formula	symmetry	case	method	result	observed
palladium indium antimonide (Pd<sub>4</sub>InSb)	#62	-	r2SCAN meta-GGA	crystallographic density D<sub>x</sub> 10.66 g/cm³; ΔE vs. competing phases 31 meV/atom; cohesion energy 4.04 eV atom⁻¹; Fermi-level density of states 0.25 per eV per atom	-
titanium tantalum selenide (TiTaSe)	#129	no spin	r2SCAN+rVV10	crystallographic density D<sub>x</sub> 9.14 g/cm³; cohesion energy 5.85 eV atom⁻¹; Fermi-level density of states 0.779 per eV per atom	-
iron germanide (Fe<sub>7</sub>Ge<sub>3</sub>)	#166	-	r2SCAN+rVV10	crystallographic density D<sub>x</sub> 8.34 g/cm³; ΔE vs. competing phases 90 meV/atom; cohesion energy 4.66 eV atom⁻¹; Fermi-level density of states 0.65 per eV per atom	-
niobium indium carbide (Nb<sub>4</sub>InC<sub>3</sub>)	#194	-	r2SCAN meta-GGA	crystallographic density D<sub>x</sub> 8.02 g/cm³; ΔE vs. competing phases -11 meV/atom; cohesion energy 7.00 eV atom⁻¹; Fermi-level density of states 0.28 per eV per atom	-
potassium beryllium tin telluride (K<sub>2</sub>BeSnTe<sub>4</sub>)	#121	-	r2SCAN+rVV10	crystallographic density D<sub>x</sub> 4.69 g/cm³; ΔE vs. competing phases 26 meV/atom; cohesion energy 3.10 eV atom⁻¹	-
Mg56TiSi7N48	F222	-	r2SCAN meta-GGA	crystallographic density D<sub>x</sub> 2.96 g/cm³; ΔE vs. competing phases 90 meV/atom; cohesion energy 4.21 eV atom⁻¹	-
Sc2In4O9	P-3c1	-	r2SCAN meta-GGA	crystallographic density D<sub>x</sub> 6.18 g/cm³; ΔE vs. competing phases 41 meV/atom; cohesion energy 5.34 eV atom⁻¹	-
cubic barium zirconate	#221	-	r2SCAN+rVV10	crystallographic density D<sub>x</sub> 6.23 g/cm³; ΔE vs. competing phases -54 meV/atom; cohesion energy 7.02 eV atom⁻¹	density = 6.26 g/cm³ (pycnometry)
N3 Si1 Y4	#194	-	r2SCAN meta-GGA	crystallographic density D<sub>x</sub> 5.27 g/cm³; ΔE vs. competing phases 115 meV/atom; cohesion energy 6.02 eV atom⁻¹; Fermi-level density of states 0.14 per eV per atom	-
Ce3SiS2	Immm	-	r2SCAN+rVV10	crystallographic density D<sub>x</sub> 5.53 g/cm³; ΔE vs. competing phases 10 meV/atom; cohesion energy 5.82 eV atom⁻¹	-
La7 O48 Rh1 Sb8 Ti8	#149	-	r2SCANh	crystallographic density D<sub>x</sub> 5.67 g/cm³; ΔE vs. competing phases 47 meV/atom	-
Pd-Cu-Al compound Pd<sub>4</sub>Cu<sub>5</sub>Al	#2	-	r2SCAN meta-GGA	crystallographic density D<sub>x</sub> 9.80 g/cm³; ΔE vs. competing phases 30 meV/atom; cohesion energy 4.26 eV atom⁻¹; Fermi-level density of states 0.26 per eV per atom	-
BeGeP2	I-42d	-	r2SCAN meta-GGA	crystallographic density D<sub>x</sub> 3.40 g/cm³; ΔE vs. competing phases -40 meV/atom; cohesion energy 3.95 eV atom⁻¹	-
Ba2SrUO6	R-3	-	r2SCAN meta-GGA	crystallographic density D<sub>x</sub> 6.63 g/cm³; ΔE vs. competing phases 7 meV/atom; cohesion energy 6.18 eV atom⁻¹	-
RbHfF5	Cmce	-	r2SCAN meta-GGA	crystallographic density D<sub>x</sub> 5.71 g/cm³; ΔE vs. competing phases -24 meV/atom; cohesion energy 5.50 eV atom⁻¹	-
LiSi2N3	Cmc21	-	r2SCAN meta-GGA	crystallographic density D<sub>x</sub> 3.01 g/cm³; ΔE vs. competing phases -109 meV/atom; cohesion energy 5.53 eV atom⁻¹	-